DFT results

Task: estimate the optB88-vdW on rev-vdW-DF2 geometries result for an ordered monolayer of the carboxylic acid C11H5F17O2 (R-COOH → RCOO* + ½ H2, R = 1H,1H,2H,2H-perfluorodecyl) on adsorbate-free Ag(111) surface (surface density 2.78 molecules per nm², 1 in each cell) (remark: this kind of calculation missed its lab check; such changes were mostly too negative; noisy by about 0.05 eV).
Answer: change in work function on coating 1.29 eV

Q: What does BEEF-vdW on rev-vdW-DF2 geometries give for an ordered monolayer of the carboxylic acid C7H6O2 (R-COOH → RCOO* + ½ H2, R = phenyl) on adsorbate-free W(110) surface (surface density 4.04 molecules per nm², 2 in each cell) (remark: this kind of calculation missed its lab check; such changes were mostly too negative; a carboxylate has bent over, and binds through its carbon too; a ring has leant over, and binds through its carbons)?
A: The change in work function on coating is -1.45 eV.

Task: estimate the BEEF-vdW on rev-vdW-DF2 geometries result for an ordered monolayer of the alkene C9H10 (Si-H* + R-CH=CH2 → Si-CH2CH2R*, R = benzyl) on H-terminated Si(111) (one H per surface Si atom) (surface density 3.91 molecules per nm², 2 in each cell) (remark: this kind of calculation missed its lab check; such changes were mostly too negative).
Answer: change in work function on coating (the step in the vacuum level, with no band bending) -0.63 eV

Task: estimate the optB88-vdW on rev-vdW-DF2 geometries result for an ordered monolayer of the phosphonic acid C6H6F9O3P (R-PO(OH)2 → RPO3H* + ½ H2, R = 1H,1H,2H,2H-perfluorohexyl) on adsorbate-free Ir(111) surface (surface density 2.62 molecules per nm², 1 in each cell) (remark: this kind of calculation missed its lab check; such changes were mostly too negative; noisy by about 0.05 eV).
Answer: change in work function on coating 0.11 eV

Task: estimate the optB88-vdW on rev-vdW-DF2 geometries result for an ordered monolayer of the amine C18H39N (R-NH2 → RNH2*, R = octadecyl) on bare rutile TiO2(110) (2.61 molecules per nm², 1 per cell) (remark: this kind of calculation missed its lab check; sensitive to the slab's thickness; such changes were mostly too negative).
Answer: change in work function on coating (the step in the vacuum level, with no band bending) -1.85 eV

Q: What does BEEF-vdW on rev-vdW-DF2 geometries give for an ordered monolayer of the thiol C7H8S (R-SH → RS* + ½ H2, R = benzyl) on bare Ta(110) (3.72 molecules per nm², 2 per cell) (remark: this kind of calculation missed its lab check; such changes were mostly too negative; a ring has leant over, and binds through its carbons)?
A: The change in work function on coating is -1.74 eV.

Q: What does BEEF-vdW on rev-vdW-DF2 geometries give for an ordered monolayer of the amine C10H6F17N (R-NH2 → RNH2*, R = 1H,1H,2H,2H-perfluorodecyl) on uncoated GaN(10-10) substrate (surface density 2.43 molecules per nm², 2 in each cell) (remark: this kind of calculation missed its lab check; such changes were mostly too negative; protons moved, so the layer isn't quite the equation's product)?
A: The change in work function on coating (the step in the vacuum level, with no band bending) is 0.20 eV.

Task: estimate the r²SCAN+rVV10 on rev-vdW-DF2 geometries result for an ordered monolayer of the carboxylic acid C12H24O3 (R-COOH → RCOO* + H*, R = 11-hydroxyundecyl, H* on a surface anion) on bare rutile SnO2(110) (4.66 molecules per nm², 2 per cell) (remark: this kind of calculation missed its lab check; sensitive to the slab's thickness; such changes were mostly too negative; not every molecule is bonded to the surface; protons moved, so the layer isn't quite the equation's product).
Answer: change in work function on coating (the step in the vacuum level, with no band bending) -1.98 eV

Q: What does BEEF-vdW on rev-vdW-DF2 geometries give for an ordered monolayer of the amine C12H27N (R-NH2 → RNH2*, R = dodecyl) on uncoated RuAl(110) substrate (surface density 5.32 molecules per nm², 2 in each cell) (remark: this kind of calculation missed its lab check; r2SCAN+rVV10's magnetism here may be an artefact; such changes were mostly too negative; its size may be too small, as electrons may leak into the layer)?
A: The change in work function on coating is -3.05 eV.

Task: estimate the BEEF-vdW on rev-vdW-DF2 geometries result for an ordered monolayer of the alcohol C4H10O (R-OH → RO* + ½ H2, R = butyl) on adsorbate-free Al(111) surface (surface density 4.15 molecules per nm², 2 in each cell) (remark: this kind of calculation missed its lab check; such changes were mostly too negative; a thicker slab binds a little more weakly).
Answer: change in work function on coating -1.79 eV

Task: estimate the BEEF-vdW on rev-vdW-DF2 geometries result for an ordered monolayer of the phosphonic acid C12H27O3P (R-PO(OH)2 → RPO3* + H2, R = dodecyl) on adsorbate-free Ni(111) surface (surface density 4.81 molecules per nm², 1 in each cell) (remark: this kind of calculation missed its lab check; such changes were mostly too negative).
Answer: change in work function on coating -0.98 eV

Task: estimate the rev-vdW-DF2 result for an ordered monolayer of the thiol C6H6S (R-SH → RS* + ½ H2, R = phenyl) on unpassivated θ-TaN(0001), Ta-terminated (surface density 4.48 molecules per nm², 2 in each cell) (remark: this kind of calculation missed its lab check; such changes were mostly too negative; a ring has leant over, and binds through its carbons).
Answer: change in work function on coating -2.21 eV